Formula  Space group  Case  Functional  Mean direction-averaged surface stress (tensile positive) [N/m]
Bi5Nb3O15  Pnc2  (100) surface, ending in half a plane of Bi over O and, on the other side, ending in half a plane of Bi over 2 O  r²SCAN+rVV10  1.2